DFT results

At the HSE06-D3(BJ)//r2SCAN+rVV10 level, the reaction La* + 3 F* + HI(g) → La vacancy + LaF2I(g) + HF(g) at a top La atom (originally bonded to 9 F) on LaF3(0001) slab (1.33 nm² cell) (remark: r2SCAN+rVV10 missed its lab check on which materials etch) shows an overall reaction energy per atom removed of 5.75 eV. At the ωB97M-V//r2SCAN+rVV10 level, the etch reaction ScF3(s) + TMEDA(g) → ScF3(TMEDA)(g) (TMEDA = tetramethylethylenediamine) of solid ScF3 (space group Pm-3m) (remark: only r2SCAN+rVV10 has a lab check's verdict) shows an overall reaction energy per atom removed of 1.41 eV.